Calculated properties

When the gas-phase reaction ZrCl3(SH) → ZrCl3 + SH is calculated with PBE0-D3(BJ), the interatomic distance from zirconium to the sulfur atom of the leaving ligand in the reactant is 2.412 angstrom, the cumulative Wiberg-Mayer bond order of the leaving ligand to the remaining fragment is 1.12, the relaxed force constant of the breaking bond is 206 N/m, the net charge on the dissociating ligand in the undissociated reactant from Bader analysis is -0.50 e and the vertical electronic dissociation energy (unrelaxed fragments) is 385 kJ/mol.